Calculated properties

1. a bilayer of α-In2Se3 (fourfold side down) on α-In2Se3 (fourfold side up) sliding from AcBbA BcCaB to AcBbA CaAbC stacking, at +1% biaxial strain, sites lettered from the bottom, anions in capitals: rev-vdW-DF2 (remark: not checked against measurements; a layer's own planes slip at some shifts, so it may keep its form only by symmetry; sensitive to the choice of valence shells; a change to the β form may be easier than sliding) sliding barrier 21.85 meV per unit cell, sliding barrier per area 1.503 meV/Å²